monoclinic In3GaSe3S (space group Cm, #8) by r²SCAN+D3(BJ) => softest optical mode frequency at q = 0 (negative if unstable) 44.64 1/cm